C1 Sc2 (P-3m1) was studied in DFT-r2SCAN, where its E_f equals -0.55 eV per atom. Within r2SCAN+rVV10, the (11-20) Bi1 In2 Se1 surface (P-3m1) is found to have an IP of 4.65 eV. Ge3 S1 Te2 (P3m1) was studied in r2SCAN+rVV10, where its K0 equals 39 GPa. Within RPBE, the (510) O2 Sc5 surface (C2/c) (remark: on (510), with the saddle 0.09 eV below the gas) is found to have a dissociative adsorption barrier of gas-phase NH3 (RPBE) of 0.00 eV. Within DFT-r2SCAN, TaMo2O6 (P42/mnm) is found to have a ρ of 7.50 g/cm³, a formation energy with respect to competing phases of 56 meV per atom, a crystal binding energy relative to isolated atoms of 6.41 eV per atom and a N(EF) of 0.04 per eV per atom. Co8 Ni1 (I4/mmm) was studied in DFT-r2SCAN, where its modulus of elasticity in shear equals 103 GPa and its Young's modulus equals 265 GPa. Within DFT-r2SCAN, Al1 C18 Rh17 V36 (P-6m2) is found to have a ρ of 7.75 g/cm³, a formation energy with respect to competing phases of 31 meV per atom, a crystal binding energy relative to isolated atoms of 6.13 eV per atom and a N(EF) of 0.74 per eV per atom. F4 Te1 (P212121) was studied in DD-r2SCANH with spin-orbit coupling, where its DD-r2SCANH minimum direct gap minus fundamental gap equals 0.02 eV. Within DFT-r2SCAN, Ag1 La5 Te4 (C2/m) is found to have an E_f of -1.50 eV per atom. Within DFT-r2SCAN, C8 La8 Sb1 Zn7 (Cm) is found to have a modulus of elasticity in shear of 26 GPa and a Young's modulus of 70 GPa. Fe3CoB4 (Pm) was studied in DFT-r2SCAN, where its volume equals 8.0 Å³ per atom. the (010) Cu1 Ga1 Nb1 surface (Amm2) was studied in DFT-r2SCAN, where its vacuum work function equals 4.55 eV. Within r2SCAN+rVV10, Ag1 Cd1 In1 Se3 (I-42d) is found to have a modulus of elasticity in shear of 13 GPa and a Young's modulus of 36 GPa. Within DFT-HSE06, Mo1 N3 Na3 (Cc) is found to have a calculated bandgap of 2.52 eV. Within DFT-r2SCAN, the (11-21) surface of CePd2Ga3 (P6/mmm) is found to have a surface energy σ of 1.26 J/m^2. Mg1 Pt15 Si24 (P3m1) was studied in DFT-r2SCAN, where its volume equals 16.1 Å³ per atom.